{"formula": "SnGeO4", "sg": "I-4m2", "xc": "r²SCAN", "lattice constant a [angstrom]": 3.860, "lattice constant c [angstrom]": 9.657, "mass per unit volume [g/cm3]": 5.895, "average nearest-neighbor distance [angstrom]": 1.917}
{"formula": "TiWCN", "sg": "I41md, No. 109", "xc": "r²SCAN", "lattice constant a [angstrom]": 4.291, "lattice constant c [angstrom]": 8.705, "mass per unit volume [g/cm3]": 10.68, "average nearest-neighbor distance [angstrom]": 2.103}